According to SG4, MgLuScIn (space group F-43m) has a DOS near EF (about ±0.2 eV) of 0.747 states/eV per atom, a mean magnitude of the group velocity on the Fermi surface of 3.099 10⁵ m/s, a polycrystalline shear modulus in the Voigt-Reuss-Hill approximation of 31.90 GPa, a Young's modulus E in the Hill approximation of 81.75 GPa, a single-crystal elastic constant C11 of 75.40 GPa and a single-crystal elastic constant C12 of 55.82 GPa.
According to r2SCAN0, GeSn2Te3 (space group P-3m1) has an average volume per atom of 30.0 A^3/atom.
At the PBEsol level, AgW3 (space group Immm) shows a resistivity ρ at 300 K of 29.4 μΩ-cm.
At the r²SCAN level, Pt2B (space group I4/mcm) (cell parameters taken from Co2B) shows a DOS near EF (about ±0.4 eV) of 0.296 states/eV per atom and a highest zone-center phonon frequency of the computed cell of 705.8 cm^-1.
According to r2SCAN+rVV10, PbAt2 (space group P6_3mc) (uniaxial strain ∥ [11-20]: +1.2%) (remark: without LO-TO splitting) has a highest optical phonon frequency at Γ of 110 cm^-1.
According to PBEsol, ordered BeCdZn0.5Hg0.5S3 (space group Cm) has a longitudinal sound velocity vl (polycrystalline) of 4.583 km/s, an aggregate shear-wave velocity VS of 2.247 km/s and a Debye characteristic temperature from elastic data of 276.2 K.
At the PBEsol+D3(BJ) level, GaAlTe5 (space group I-4) (remark: doubtful: it includes the strain energy of another functional's geometry) shows a mixing energy relative to Ga2Te5 and Al2Te5 in the I4/m structure of 0.718 meV/atom.
According to MACE-MPA-0 (machine-learned potential), Be4ZnCdSe6 (space group P1) has a polycrystalline shear modulus in the Voigt-Reuss-Hill approximation of 33.38 GPa, a Young's modulus E in the Hill approximation of 85.85 GPa, a highest zone-center phonon frequency of the computed cell of 498.7 cm^-1, a mixing energy relative to Be2ZnSe3 and Be2CdSe3 in the Cc structure of 5.142 meV/atom, a ν_VRH of 0.286 and a longitudinal sound velocity vl (polycrystalline) of 4.866 km/s.